{"formula": "SrYO(BO3)", "sg": "Pnma", "xc": "r2SCAN", "RMS atomic displacement (Sr, a axis, 298 K) [angstrom]": 0.075, "u_rms(Sr) along b at 298 K [angstrom]": 0.082, "root-mean-square displacement of strontium along the c axis at 298 K [angstrom]": 0.079, "RMS atomic displacement (Y, a axis, 298 K) [angstrom]": 0.069, "u_rms(Y) along b at 298 K [angstrom]": 0.069, "root-mean-square displacement of yttrium along the c axis at 298 K [angstrom]": 0.077}
{"formula": "CaYCuTe3", "sg": "P2_1/m", "xc": "r²SCAN+rVV10", "RMS atomic displacement (Ca, a axis, 298 K) [angstrom]": 0.120, "u_rms(Ca) along b at 298 K [angstrom]": 0.102, "root-mean-square displacement of calcium along the c axis at 298 K [angstrom]": 0.136, "RMS atomic displacement (Y, a axis, 298 K) [angstrom]": 0.104, "u_rms(Y) along b at 298 K [angstrom]": 0.093, "root-mean-square displacement of yttrium along the c axis at 298 K [angstrom]": 0.113}
{"formula": "olivine-type Er2ZnS4", "xc": "r2SCAN", "RMS atomic displacement (Er, a axis, 298 K) [angstrom]": 0.093, "u_rms(Er) along b at 298 K [angstrom]": 0.090, "root-mean-square displacement of erbium along the c axis at 298 K [angstrom]": 0.096, "RMS atomic displacement (Zn, a axis, 298 K) [angstrom]": 0.121, "u_rms(Zn) along b at 298 K [angstrom]": 0.120, "root-mean-square displacement of zinc along the c axis at 298 K [angstrom]": 0.086}
{"formula": "ZnFeTi(PO4)3", "sg": "R3c", "xc": "r²SCAN+U", "root-mean-square displacement of zinc along the c axis at 298 K [angstrom]": 0.072, "298 K rms displacement ⟨u_⊥c²⟩^(1/2) of zinc atoms [angstrom]": 0.127, "root-mean-square displacement of iron along the c axis at 298 K [angstrom]": 0.067, "298 K rms displacement ⟨u_⊥c²⟩^(1/2) of iron atoms [angstrom]": 0.074, "root-mean-square displacement of titanium along the c axis at 298 K [angstrom]": 0.063, "298 K rms displacement ⟨u_⊥c²⟩^(1/2) of titanium atoms [angstrom]": 0.070}
{"formula": "ordered Hf0.5Zr0.5GeO4", "sg": "I-4m2", "xc": "r2SCAN", "root-mean-square displacement of oxygen along the c axis at 298 K [angstrom]": 0.067, "298 K rms displacement ⟨u_⊥c²⟩^(1/2) of oxygen atoms [angstrom]": 0.085}
{"formula": "Ta7Co6", "sg": "R-3m", "xc": "r2SCAN", "root-mean-square displacement of tantalum along the c axis at 298 K [angstrom]": 0.063, "298 K rms displacement ⟨u_⊥c²⟩^(1/2) of tantalum atoms [angstrom]": 0.062, "root-mean-square displacement of cobalt along the c axis at 298 K [angstrom]": 0.070, "298 K rms displacement ⟨u_⊥c²⟩^(1/2) of cobalt atoms [angstrom]": 0.063}
{"formula": "ZnSnAsP", "sg": "I2_12_12_1", "xc": "r2SCAN", "RMS atomic displacement (Zn, a axis, 298 K) [angstrom]": 0.107, "u_rms(Zn) along b at 298 K [angstrom]": 0.106, "root-mean-square displacement of zinc along the c axis at 298 K [angstrom]": 0.107, "RMS atomic displacement (Sn, a axis, 298 K) [angstrom]": 0.093, "u_rms(Sn) along b at 298 K [angstrom]": 0.092, "root-mean-square displacement of tin along the c axis at 298 K [angstrom]": 0.092}
{"formula": "TlScS2", "sg": "P63/mmc", "xc": "r2SCAN", "root-mean-square displacement of thallium along the c axis at 298 K [angstrom]": 0.209, "298 K rms displacement ⟨u_⊥c²⟩^(1/2) of thallium atoms [angstrom]": 0.134, "root-mean-square displacement of scandium along the c axis at 298 K [angstrom]": 0.098, "298 K rms displacement ⟨u_⊥c²⟩^(1/2) of scandium atoms [angstrom]": 0.087, "root-mean-square displacement of sulfur along the c axis at 298 K [angstrom]": 0.094, "298 K rms displacement ⟨u_⊥c²⟩^(1/2) of sulfur atoms [angstrom]": 0.091}
{"formula": "ZnAs", "sg": "P-1", "xc": "r2SCAN", "RMS atomic displacement (Zn, a axis, 298 K) [angstrom]": 0.120, "u_rms(Zn) along b at 298 K [angstrom]": 0.116, "root-mean-square displacement of zinc along the c axis at 298 K [angstrom]": 0.158, "RMS atomic displacement (As, a axis, 298 K) [angstrom]": 0.112, "u_rms(As) along b at 298 K [angstrom]": 0.107, "root-mean-square displacement of arsenic along the c axis at 298 K [angstrom]": 0.111}
{"formula": "Gd4GeO8", "sg": "Pnma", "xc": "r2SCAN", "RMS atomic displacement (O, a axis, 298 K) [angstrom]": 0.101, "u_rms(O) along b at 298 K [angstrom]": 0.085, "root-mean-square displacement of oxygen along the c axis at 298 K [angstrom]": 0.086}
{"formula": "Na3Fe2S4", "sg": "Pnma", "xc": "r2SCAN", "RMS atomic displacement (Na, a axis, 298 K) [angstrom]": 0.150, "u_rms(Na) along b at 298 K [angstrom]": 0.160, "root-mean-square displacement of sodium along the c axis at 298 K [angstrom]": 0.163, "RMS atomic displacement (Fe, a axis, 298 K) [angstrom]": 0.108, "u_rms(Fe) along b at 298 K [angstrom]": 0.097, "root-mean-square displacement of iron along the c axis at 298 K [angstrom]": 0.116}
{"formula": "AgCuGa2Se4", "sg": "I-4", "xc": "r2SCAN", "root-mean-square displacement of selenium along the c axis at 298 K [angstrom]": 0.109, "298 K rms displacement ⟨u_⊥c²⟩^(1/2) of selenium atoms [angstrom]": 0.104}
{"formula": "YAuSnS3", "sg": "Pnma", "xc": "r2SCAN", "RMS atomic displacement (Sn, a axis, 298 K) [angstrom]": 0.120, "u_rms(Sn) along b at 298 K [angstrom]": 0.116, "root-mean-square displacement of tin along the c axis at 298 K [angstrom]": 0.123, "RMS atomic displacement (S, a axis, 298 K) [angstrom]": 0.110, "u_rms(S) along b at 298 K [angstrom]": 0.105, "root-mean-square displacement of sulfur along the c axis at 298 K [angstrom]": 0.099}
{"formula": "Cs4RuO4", "sg": "C2/m", "xc": "r²SCAN+rVV10", "RMS atomic displacement (Cs, a axis, 298 K) [angstrom]": 0.136, "u_rms(Cs) along b at 298 K [angstrom]": 0.144, "root-mean-square displacement of cesium along the c axis at 298 K [angstrom]": 0.133, "RMS atomic displacement (Ru, a axis, 298 K) [angstrom]": 0.101, "u_rms(Ru) along b at 298 K [angstrom]": 0.110, "root-mean-square displacement of ruthenium along the c axis at 298 K [angstrom]": 0.106}
{"formula": "YAlTiO5", "sg": "Pbam", "xc": "r2SCAN", "RMS atomic displacement (Ti, a axis, 298 K) [angstrom]": 0.054, "u_rms(Ti) along b at 298 K [angstrom]": 0.057, "root-mean-square displacement of titanium along the c axis at 298 K [angstrom]": 0.056, "RMS atomic displacement (O, a axis, 298 K) [angstrom]": 0.077, "u_rms(O) along b at 298 K [angstrom]": 0.071, "root-mean-square displacement of oxygen along the c axis at 298 K [angstrom]": 0.066}
{"formula": "ScGa", "sg": "Cmcm", "xc": "r2SCAN", "RMS atomic displacement (Sc, a axis, 298 K) [angstrom]": 0.086, "u_rms(Sc) along b at 298 K [angstrom]": 0.081, "root-mean-square displacement of scandium along the c axis at 298 K [angstrom]": 0.090, "RMS atomic displacement (Ga, a axis, 298 K) [angstrom]": 0.090, "u_rms(Ga) along b at 298 K [angstrom]": 0.083, "root-mean-square displacement of gallium along the c axis at 298 K [angstrom]": 0.078}
{"formula": "Ba2MgGa2P4", "sg": "C2/m", "xc": "r2SCAN", "RMS atomic displacement (Ba, a axis, 298 K) [angstrom]": 0.107, "u_rms(Ba) along b at 298 K [angstrom]": 0.107, "root-mean-square displacement of barium along the c axis at 298 K [angstrom]": 0.116, "RMS atomic displacement (Mg, a axis, 298 K) [angstrom]": 0.193, "u_rms(Mg) along b at 298 K [angstrom]": 0.104, "root-mean-square displacement of magnesium along the c axis at 298 K [angstrom]": 0.106}
{"formula": "CsFeI3", "sg": "C2/c", "xc": "r²SCAN+U+rVV10", "RMS atomic displacement (I, a axis, 298 K) [angstrom]": 0.153, "u_rms(I) along b at 298 K [angstrom]": 0.157, "root-mean-square displacement of iodine along the c axis at 298 K [angstrom]": 0.173}
{"formula": "Sc4Se5S", "sg": "C2/m", "xc": "r2SCAN", "RMS atomic displacement (Sc, a axis, 298 K) [angstrom]": 0.093, "u_rms(Sc) along b at 298 K [angstrom]": 0.089, "root-mean-square displacement of scandium along the c axis at 298 K [angstrom]": 0.100, "RMS atomic displacement (Se, a axis, 298 K) [angstrom]": 0.101, "u_rms(Se) along b at 298 K [angstrom]": 0.090, "root-mean-square displacement of selenium along the c axis at 298 K [angstrom]": 0.094}
{"formula": "LiVPO4", "sg": "Cmcm", "xc": "r²SCAN+U", "RMS atomic displacement (P, a axis, 298 K) [angstrom]": 0.059, "u_rms(P) along b at 298 K [angstrom]": 0.059, "root-mean-square displacement of phosphorus along the c axis at 298 K [angstrom]": 0.064, "RMS atomic displacement (O, a axis, 298 K) [angstrom]": 0.083, "u_rms(O) along b at 298 K [angstrom]": 0.078, "root-mean-square displacement of oxygen along the c axis at 298 K [angstrom]": 0.078}
{"formula": "Ba4SbAsO", "sg": "I4mm", "xc": "r²SCAN+rVV10", "root-mean-square displacement of oxygen along the c axis at 298 K [angstrom]": 0.131, "298 K rms displacement ⟨u_⊥c²⟩^(1/2) of oxygen atoms [angstrom]": 0.102}
{"formula": "MnVF4", "sg": "Cmmm", "xc": "r²SCAN+U", "RMS atomic displacement (Mn, a axis, 298 K) [angstrom]": 0.087, "u_rms(Mn) along b at 298 K [angstrom]": 0.102, "root-mean-square displacement of manganese along the c axis at 298 K [angstrom]": 0.080, "RMS atomic displacement (V, a axis, 298 K) [angstrom]": 0.088, "u_rms(V) along b at 298 K [angstrom]": 0.080, "root-mean-square displacement of vanadium along the c axis at 298 K [angstrom]": 0.073}
{"formula": "thallium cadmium trichloride", "sg": "Pnma", "xc": "r²SCAN+rVV10", "RMS atomic displacement (Tl, a axis, 298 K) [angstrom]": 0.183, "u_rms(Tl) along b at 298 K [angstrom]": 0.157, "root-mean-square displacement of thallium along the c axis at 298 K [angstrom]": 0.164, "RMS atomic displacement (Cd, a axis, 298 K) [angstrom]": 0.145, "u_rms(Cd) along b at 298 K [angstrom]": 0.118, "root-mean-square displacement of cadmium along the c axis at 298 K [angstrom]": 0.140}
{"formula": "CsDyCdTe3", "sg": "Cmcm", "xc": "r²SCAN+rVV10", "RMS atomic displacement (Cd, a axis, 298 K) [angstrom]": 0.128, "u_rms(Cd) along b at 298 K [angstrom]": 0.153, "root-mean-square displacement of cadmium along the c axis at 298 K [angstrom]": 0.117, "RMS atomic displacement (Te, a axis, 298 K) [angstrom]": 0.114, "u_rms(Te) along b at 298 K [angstrom]": 0.125, "root-mean-square displacement of tellurium along the c axis at 298 K [angstrom]": 0.114}